We ran r²SCAN + spin-orbit coupling on holes in SrTeSe2 in Pm (remark: The undoped crystal's own electrons and holes change the coefficient by 10 μV/K or more up to 10¹⁸ per cm³ at 600 K and up to 10¹⁹ at 900 K, and the second set's often at heavier doping and lower temperature too. Those values, of which some even have their sign reversed, hang on the gap, and on giving electrons and holes the same relaxation time. r2SCAN usually makes a gap too narrow. HSE06 gives these bands a gap of 0.78 eV) and found that its thermopower S with 1e+18 carriers/cm³ at 900 K is -102 μV/K, its thermopower S with 1e+19 carriers/cm³ at 900 K is 267 μV/K, its thermopower S with 1e+20 carriers/cm³ at 900 K is 253 μV/K and its thermopower S with 1e+21 carriers/cm³ at 900 K is 106 μV/K.